iron nickel boride FeNiB₈ [C2/m] | DFT-PBEsol | mean Ni-site bond distance (CN = 12): 2.167 Å
RhCoNi2 [C2/m] | DFT-PBEsol | mean Ni-site bond distance (CN = 12): 2.524 Å
intermetallic AgNi₅Sn₂ [Pm] | DFT (LDA) | mean Ni-site bond distance (CN = 12): 2.628 Å
intermetallic Mn₂IrNi [C2/m] | DFT-PBEsol | mean Ni-site bond distance (CN = 12): 2.554 Å
intermetallic Ni₃Pd [C2/m] | DFT-PBEsol | mean Ni-site bond distance (CN = 12): 2.531 Å